Task: estimate the DFT-PBE result for LiPuSb (P63/mmc, No. 194).
Answer: theoretical electronic band gap 0.00 eV

Task: estimate the r2SCAN+U result for Cr2UO6 (P-31m).
Answer: theoretical electronic band gap 1.46 eV

Task: estimate the DFT-HSE06 result for Lu2HgF8 (C2/m).
Answer: theoretical electronic band gap 5.19 eV

Task: estimate the DFT-HSE06 result for LaAlCO (P4/nmm, No. 129).
Answer: theoretical electronic band gap 1.89 eV

Q: What does DFT-HSE06 give for Na3HfF7 (Cm, No. 8)?
A: The theoretical electronic band gap is 8.42 eV.

Task: estimate the DFT-HSE06 result for Cr2V3Se6 (R3, No. 146).
Answer: theoretical electronic band gap 1.02 eV

Task: estimate the DFT-HSE06 result for NaLu2NF4 (C2/c, No. 15).
Answer: theoretical electronic band gap 3.05 eV

Q: What does r2SCAN+U give for KCrVO6 (P-1)?
A: The theoretical electronic band gap is 2.29 eV.

Task: estimate the DFT-PBE result for PrSbTe (Pnma, No. 62) (remark: 4f levels left out).
Answer: theoretical electronic band gap 0.07 eV

Q: What does r2SCAN+rVV10 give for K2PtSb2 (Cmcm)?
A: The theoretical electronic band gap is 0.40 eV.

Task: estimate the DFT-r2SCAN result for LaB2N3 (Cm).
Answer: theoretical electronic band gap 1.95 eV

Task: estimate the r2SCAN+U result for Na4NiPd3F12 (R3).
Answer: theoretical electronic band gap 2.11 eV